Computed values

ZnCd$_5$S$_4$Se$_2$ in No. 8
functional: r²SCAN
remark: without LO-TO splitting
top zone-centre optical mode: 295 cm⁻¹

AcCuOTe in No. 129
functional: vdW-DF2
remark: without LO-TO splitting
top zone-centre optical mode: 374 cm⁻¹

Ir2CuAl in P4/mmm
functional: PET-OMAD-S (machine-learned potential)
remark: without LO-TO splitting
top zone-centre optical mode: 317 cm⁻¹

BaSr$_2$CaPt in No. 123
functional: GGA-PBEsol
remark: without LO-TO splitting
top zone-centre optical mode: 188 cm⁻¹

ZrRuCoAl in No. 216
functional: HISS
remark: without LO-TO splitting
top zone-centre optical mode: 306 cm⁻¹

Cs$_2$AgCl$_7$ in No. 139, uniaxial strain ε = +1.6% along [001]
functional: GGA-PBEsol
remark: without LO-TO splitting
top zone-centre optical mode: 354 cm⁻¹

Ag$_2$Ni$_5$ in No. 139
functional: MACE-MPA-0 (machine-learned potential)
remark: without LO-TO splitting
top zone-centre optical mode: 247 cm⁻¹

VNi in P21/m
functional: GGA-PBEsol
remark: without LO-TO splitting
top zone-centre optical mode: 305 cm⁻¹

Hf$_2$NbAs in No. 123
functional: GGA-PBEsol
remark: without LO-TO splitting
top zone-centre optical mode: 209 cm⁻¹

L12 Pt$_3$Ga
functional: GGA-PBEsol
remark: without LO-TO splitting
top zone-centre optical mode: 198 cm⁻¹

TlMgGaCl$_6$ in No. 149
functional: HSE
remark: without LO-TO splitting
top zone-centre optical mode: 303 cm⁻¹

ordered Zn$_{0.4}$Cd$_{0.6}$S$_{0.2}$Se$_{0.8}$ in No. 44, biaxial ε$_∥$ = +0.75%, (001) plane
functional: GGA-PBEsol
remark: without LO-TO splitting
top zone-centre optical mode: 283 cm⁻¹